Simulation summary

Calculations on Mn_Hf in monoclinic hafnium oxide (total magnetic moment 4 μB for q = +1 and 3 μB for q = 0) with r²SCAN + one-dimensional multiphonon theory with HSE06 coupling (remark: the spin is unsure; one charge would lose its carrier to a band; the host also self-traps holes; from an extrapolated curve; other routes probably dominate; such values missed their lab check badly, and real capture can be far faster) yield a direct multiphonon hole capture cross-section at 300 K, charge state 0 of 1.4e-20 cm².